Calculated properties

r2SCAN+rVV10 predicts that an inhibitor layer of butanethiol (bound by BuSH + OH* → C4H9S* + H2O) on disordered RuO$_{2}$ on Ru(0001) with an OH density of 3.8 nm⁻² (ruthenium native-oxide model) (1.57 nm² cell, 0.6 molecules per nm²) (remark: one patch of a glass that a learned potential made; sensitive to the site) has a mean S–Ru bond distance between adsorbate and surface of 2.40 Å, a mean Bader charge summed over the atoms of a molecule's largest adsorbed fragment of -0.04 e and a supercell dipole moment change from the uninhibited surface, positive when the positive end points to the vacuum of 0.31 e Å.

r2SCAN+rVV10 gives an inhibitor layer of hexanethiol (bound by HexSH → C6H13S* + ½ H2) on bare Ru(0001) (1.57 nm² cell, 0.6 molecules per nm²) a mean S–Ru bond distance between adsorbate and surface of 2.30 Å, a mean Bader charge summed over the atoms of a molecule's largest adsorbed fragment of -0.28 e and a supercell dipole moment change from the uninhibited surface, positive when the positive end points to the vacuum of 0.76 e Å.